- KRbC2O2 (Cmcm, No. 63): r²SCAN (remark: doubtful) hole effective mass (harmonic mean over directions) 2.604 m_e
- PbMgZn2Te4 (P3m1): r2SCAN+D3(BJ) hole effective mass (harmonic mean over directions) 0.582 m_e
- Ba5Hf4O13 (I4/mmm), +1% uniaxial strain along [001]: GGA-PBEsol hole effective mass (harmonic mean over directions) 1.576 m_e, energy relative to the unstrained structure 0.997 meV atom⁻¹, applied uniaxial stress (σ > 0 for tension) 2.335 GPa
- KFeSe2 (C2/c), +1.5% biaxial strain in the (001) plane: r²SCAN hole effective mass (harmonic mean over directions) 1.074 m_e, largest single-site spin moment (m_max) 3.383 μ_B, energy relative to the unstrained structure 1.171 meV atom⁻¹, average of the two in-plane principal stresses (tension taken as positive) 0.499 GPa [measured: unstrained KFeSe2 (C2/c): ordered moment = 3 μB (for Fe, moment perpendicular to chain)]
- MnSr2Br6 (R-3, No. 148): r2SCAN+rVV10 (remark: doubtful) hole effective mass (harmonic mean over directions) 2.363 m_e
- C5H12O4 (I-4, No. 82), pressure: 6 GPa: MS-B86bl hole effective mass (harmonic mean over directions) 2.160 m_e
- wurtzite boron monophosphide, strained +4.5% in shear between [1-100] and [11-20]: DFT-LDA hole effective mass (harmonic mean over directions) 0.369 m_e, energy relative to the unstrained structure 12.94 meV atom⁻¹, shearing stress (τ) 8.116 GPa
- CdSbO2F (P2_1/m, No. 11), under uniaxial strain of +1% in the [010] direction: rev-vdW-DF2 hole effective mass (harmonic mean over directions) 0.966 m_e, energy relative to the unstrained structure 0.463 meV atom⁻¹, applied uniaxial stress (σ > 0 for tension) 0.942 GPa
- ZnCu2SiSSe3 (Cm, No. 8): LMBJ hole effective mass (harmonic mean over directions) 0.592 m_e
- H6InGaN2F6 (Cm, No. 8), (001)-plane biaxial strain: -2%: DFT-LDA (remark: doubtful) hole effective mass (harmonic mean over directions) 4.393 m_e
- TaLaN2O (Fmmm, No. 69), biaxially strained by +1.5% in the (001) plane, cell otherwise fixed: r²SCAN hole effective mass (harmonic mean over directions) 1.967 m_e, energy relative to the unstrained structure 8.527 meV atom⁻¹, average of the two in-plane principal stresses (tension taken as positive) 7.049 GPa
- Ba2SiTeSe3 (P2_1/m, No. 11): GGA-PBEsol hole effective mass (harmonic mean over directions) 0.557 m_e